Calculated properties

- AsI3 in P-3, No. 147: r2SCAN+D4 computed electronic band gap 2.32 eV [measured: AsI3 (R-3): band gap = 2.08 eV (293 K, indirect, optical absorption)]
- U5IrSb3 in P63/mcm, No. 193: PBE computed electronic band gap 0.00 eV
- RhOF in P21/c, No. 14: DD-r2SCANH with spin-orbit coupling computed electronic band gap 1.68 eV
- LaAgTiO4 in P4/nmm: HSE06 computed electronic band gap 2.96 eV
- TiSb2S5 in P2, No. 3: HSE06 computed electronic band gap 1.84 eV
- NaCaBi in Pnma, No. 62: HSE06 computed electronic band gap 0.81 eV
- Rb2TlAsI6 in Fm-3m: HSE06 computed electronic band gap 1.14 eV
- Co3V3O8 in R-3m, No. 166: r2SCAN computed electronic band gap 0.06 eV
- RbAgO2 in Cmcm, No. 63: an optimally tuned hybrid with spin-orbit coupling computed electronic band gap 3.29 eV
- Co5O8 in C2, No. 5: r2SCAN+U computed electronic band gap 1.22 eV
- Ca2YNbO6 in R3, No. 146: DD-r2SCANH with spin-orbit coupling computed electronic band gap 6.86 eV
- Cs2CuTaS4 in C2, No. 5: HSE06 computed electronic band gap 3.19 eV